DFT results

Co5PdHfGe4 (Amm2) by AM05 (remark: doubtful: it includes the strain energy of another functional's geometry) → ΔE<sub>f</sub> -0.4 eV atom⁻¹
NpPd<sub>2</sub>Si<sub>2</sub> (I4/mmm, #139) by DFT-r2SCAN (remark: not the ground state) → ΔE<sub>f</sub> -0.8 eV atom⁻¹